DFT-HSE06 run on La₂Ir₂AlGa₂ (Cm, #8) (remark: doubtful: it includes the strain energy of another functional's geometry) finished: formation energy = -0.86 eV per atom
MACE-MPA-0 (machine-learned potential) run on Ga₂AlBP₃Sb (P3m1, #156), 1/1 superlattice finished: volume = 20.3 Å³ per atom
DFT (LDA) run on LaZrMn₄ (F-43m, #216), 1/1 superlattice (remark: doubtful) finished: formation energy = 0.18 eV per atom
DFT-r2SCAN run on CsKV₂N₄ (F-43m, #216) (remark: doubtful) finished: hole mass (harmonic mean over directions) = 0.286 m_e